AlN(0001), with three F for every four top Al atoms, surface Al atom (bonded to 3 N, and to Cl of the adsorbate; 1.7 Å below the adsorbate-free surface's top heavy atom; one of 2 alike) beside intact adsorbed AlCl3, coverage 1.00 per nm²; r2SCAN ΔSCF on r2SCAN+rVV10 geometries (remark: its lab check passed, but had no case like this; the slab has an unscreened polarization field; partly dissociated, with a bond stretched by over 18%; the slab's own field lowers the top's lines by roughly 0.55 eV against the substrate's; at best metastable, as a reacted form is lower; a bond of the surface opens); core-level Al 2p3/2 binding-energy shift (relative to the substrate's own line): 0.17 eV; initial-state part of the Al 2p3/2 shift (relative to the substrate's own line): 0.07 eV
α-cristobalite SiO2(101) with 4.9 single silanols per nm², Al atom (in C2H4Al; bonded to 2 C, and to 2 O of the surface) of the adsorbed product of the step O-AlEt2* → O-Al(CH2CH2)* + C2H6 (earlier: AlEt3 monomer binds at O-H and loses Et as C2H6), coverage 0.61 per nm²; r2SCAN ΔSCF on r2SCAN+rVV10 geometries (remark: not checked against measurements; the product may have lower forms); core-level Al 2p3/2 binding-energy shift (relative to Al bonded to 3 C in gaseous AlEt3): 0.35 eV; initial-state part of the Al 2p3/2 shift (relative to Al bonded to 3 C in gaseous AlEt3): 0.91 eV; final-state (screening) part of the Al 2p3/2 shift (relative to Al bonded to 3 C in gaseous AlEt3): -0.56 eV
hydroxyl-covered α-Al2O3(0001) bearing 5.1 bridging and 5.1 terminal OH per nm², surface Al atom (bonded to 4 O, and to O of the adsorbate; 1.6 Å below the adsorbate-free surface's top heavy atom) beside intact adsorbed EtOH, coverage = 0.73/nm2; HSE06 ΔSCF on r2SCAN+rVV10 geometries (remark: a bond of the surface opens); core-level Al 2p3/2 binding-energy shift (relative to the substrate's own line): 0.79 eV